First-principles data

pair of bare Mo(110) and, as its reference, amorphous TiO2 with 4.1 OH/nm², initial uptake of MoF6 with no inhibitor, precursor at 10 Pa | transition-state theory on optB88-vdW//r²SCAN+rVV10 (no better than guessing on published processes) (remark: r2SCAN+rVV10 missed its lab check on sticking probabilities; first steps on ideal surfaces, not a film's selectivity; one patch of a glass that a learned potential made; the limits are for a further step that takes 1 s or no time; this approach missed its lab check on selectivity; uptake on Mo(110) may be too high; uptake on TiO2 may be too high) | lower limit of log10 of the uptake rate on Mo(110) over that on TiO2 (250 °C): 1.6 | lower limit of log10 of the uptake rate on Mo(110) over that on TiO2 (400 °C): 2.1 | upper limit of log10 of the uptake rate on Mo(110) over that on TiO2 (250 °C): 3.0 | upper limit of log10 of the uptake rate on Mo(110) over that on TiO2 (400 °C): 3.2